Simulation summary

Task: estimate the scalar-relativistic ωB97M-V result for the krypton–niobium neutral-atom pair in isolation (collision: head-on, energy: CM frame, electronic state: lowest found) (remark: not checked against measurements).
Answer: classical turning point at 1 eV 2.295 Å, classical turning point at 3 eV 2.063 Å, classical turning point at 10 eV 1.771 Å, classical turning point at 30 eV 1.480 Å, classical turning point at 100 eV 1.169 Å and classical turning point at 300 eV 0.897 Å

Q: What does HSE06-D3(BJ)//r2SCAN+rVV10 give for the etch step HCl(g) → Cl (on 1 Hf) + H (on 1 O) (HCl splitting its H-Cl bond, starting over Hf and O) on aminated monoclinic HfO2(001), with 3.8 bridging NH2 and 3.8 bridging OH per nm² (surface unit cell of 1.06 nm²) (remark: not checked against measurements; the surface is metastable, as it has a lower form)?
A: The reaction energy ΔEr from the isolated reactants to the product is -1.51 eV.

Task: estimate the HISS result for a W_Hf center in ordered Hf0.5Zr0.5O2 (Pc) (spin state with total moment 1 μB for defect charge +1 and 2 μB for defect charge 0) (remark: such barriers missed their lab check, and real ones can be far lower).
Answer: classical electron trapping barrier from configuration-coordinate potential energy curves, defect charge +1 before capture 0.63 eV and Marcus-theory energy barrier to electron capture, initial charge +1 0.62 eV

Q: What does hybrid DFT (HSE06) give for F on O's site in amorphous In-Ga-Zn oxide (In:Ga:Zn = 1:1:4) (mean over sites, Fermi level at the conduction band minimum, against ½F2 and ½O2) (remark: a learned potential made the glass; not checked against measurements; some of its traps are shallow in r2SCAN, and may ionise in a larger cell)?
A: The E_form, charge state -1 is 0.70 eV.